Simulation summary

Calculations on a bilayer of α-In2Se3 (fourfold side down) on α-In2Se3 (fourfold side up) in AcBbA BcCaB stacking (at +2% biaxial strain, sites lettered from the bottom, anions in capitals) with optB86b-vdW (remark: not checked against measurements; a layer's own planes slip at some shifts, so it may keep its form only by symmetry; sensitive to the choice of valence shells) yield a distance from the top atomic plane of the lower layer to the bottom atomic plane of the upper layer of 2.995 angstrom.